Calculated properties

Calculations on ThCoGa4 [Cmcm] with PBEsol yield an electronic density of states near the Fermi level (within about 0.4 eV) of 0.418 states/eV per atom. With PBEsol, we obtain for SnGe3O8 [Immm] (+1.2% uniaxial strain along [010]) a calculated min. direct gap of 1.121 eV. With HSE06@PBE, we obtain for monoclinic CdHgCl$_2$Br$_2$ [P2$_1$/m, no. 11] a calculated min. direct gap of 3.200 eV. With PBEsol, we obtain for body-centered cubic elemental tantalum (at 10 GPa) an electronic density of states near the Fermi level (within about 0.2 eV) of 1.286 states/eV per atom, a mean magnitude of the group velocity on the Fermi surface of 6.257 10⁵ m/s, a direction-averaged ω$_p$ of 9.261 eV and a product of resistivity and electron mean free path, averaged over directions of 4.057 10⁻¹⁶ Ω m². Experimentally, Ta (Im-3m) at ambient pressure has a plasma energy of 6.2 eV. With PBEsol, we obtain for Fe2CoNiB4 [Pm] (+1% biaxial strain in the (010) plane) a V/N of 7.7 A^3/atom. Calculations on cubic triiron silicide (Fe$_3$Si) [Fm$\bar{3}$m, no. 225] with PBEsol yield an a-axis length of 5.556 Å, a density of 7.575 g/cm^3 and an average distance from each atom to its closest neighbor of 2.406 Å. Experiment gives it a = 5.64 Å and a density of 7.182 g/cm³ (D0_3, X-ray). Calculations on cubic ScAg$_2$Al [Fm$\bar{3}$m, no. 225] with WC yield an electronic density of states near the Fermi level (within about 0.2 eV) of 0.394 states/eV per atom and a mean magnitude of the group velocity on the Fermi surface of 6.123 10⁵ m/s. Calculations on tetragonal tungsten silicide [I4/mmm, no. 139] (-1.5% biaxial strain in the (100) plane, other dimensions held) with MACE-MPA-0 (machine-learned potential) yield an energy relative to the unstrained structure of 15.19 meV atom⁻¹ and an average in-plane stress (σ$_{xx}$ + σ$_{yy}$)/2 (tensile > 0) of -12.40 GPa. Calculations on rhombohedral RhCo$_4$ [R$\bar{3}$m, no. 166] (+1.5% uniaxial strain along [0001]) with SCAN yield an electronic density of states near the Fermi level (within about 0.2 eV) of 0.771 states/eV per atom, a spin polarization near the Fermi level of -63.05 % and a maximum spin magnetic moment on a single atom of 1.986 Bohr magnetons. With PBEsol, we obtain for orthorhombic Co$_2$Cu$_2$Al [Imm2, no. 44] a magnetization M of 0.54 μ_B/atom. With PBEsol, we obtain for delta′-NbN [P63/mmc] (remark: doubtful: it includes the strain energy of another functional's geometry) an E$_{form}$ of -1.57 eV per atom. In the lab, NbN (phase not stated) shows a formation enthalpy of -56.2 kcal/mol (298 K). With PET-OMAD-S (machine-learned potential), we obtain for RbCuTiN2 [P-4m2] (-0.75% uniaxial strain along [001]) a V/N of 16.2 A^3/atom.